First-principles data

Q: What does DFT (PBEsol) give for Ti2NSb (R3m)?
A: The DOS within ~0.2 eV of E_F is 0.523 states/eV per atom, the Fermi-surface average of v_F is 4.601 10⁵ m/s, the G_H is 71.72 GPa, the E_Hill is 186.9 GPa, the single-crystal elastic constant C11 is 241.6 GPa and the single-crystal elastic constant C12 is 142.6 GPa.

Q: What does DFT (r2SCAN) give for Nb3TiMo4 (P4/mmm)?
A: The density is 8.967 g/cm³, the mean nearest-neighbour distance is 2.772 Å, the a is 3.208 Å, the unit-cell edge length c is 12.78 Å and the mean distance d_avg of the 8 nearest atoms from the Ti site is 2.765 Å.

Q: What does PET-MAD-S 1.6 (machine-learned potential) give for Zn2Mg2SeTe3 (R3m) (-2% [11-20] uniaxial strain)?
A: The lowest optical phonon frequency at Γ (imaginary shown as negative) is 30.91 cm⁻¹.

Task: estimate the DFT (PBEsol) result for CSi3 (Cmcm).
Answer: V/N 15 A^3/atom

Q: What does DFT (r2SCAN) give for TaAl2 (P4/mmm)?
A: The V/N is 21 A^3/atom.

Q: What does AM05 give for VSn3 (I4/mmm) (remark: doubtful: differences from other cells or methods may come from unequal k-meshes, smearings or other settings)?
A: The max. atomic spin moment m_s is 2.481 Bohr magnetons.

Q: What does DFT (PBEsol) give for YNi2Al (P4/mmm)?
A: The V/N is 15 A^3/atom.

Task: estimate the DFT (PBEsol) result for BaAu2Ga2 (I4/mmm) (remark: without LO-TO splitting).
Answer: highest Γ-point phonon frequency 166 cm⁻¹

Task: estimate the DFT (r2SCAN) result for Sc4Au6CuPd (I4mm).
Answer: lowest optical phonon frequency at Γ (imaginary shown as negative) 46.79 cm⁻¹

Task: estimate the MACE-MPA-0 (machine-learned potential) result for V4MoAl (P4/mmm) (pressure: 6 GPa) (remark: without LO-TO splitting).
Answer: highest Γ-point phonon frequency 358 cm⁻¹

Q: What does AM05 give for monoclinic InTaO4 ([100], [010] shear strain component = +2.25%)?
A: The strain energy per atom is 1.280 meV/atom and the shear stress is 1.503 GPa.

Q: What does hybrid DFT (HSE06) give for SrZrAs2O8 (C2/m)?
A: The theoretical direct band gap is 5.428 eV.